orthorhombic intermetallic ZrTiTa2Mo6 [No. 38] was studied in SCAN+rVV10 (remark: doubtful: it includes the strain energy of another functional's geometry), where its energy relative to the composition-weighted average of TiTaMo3 and ZrTaMo3 in their Fmm2 forms equals 4.542 meV per atom.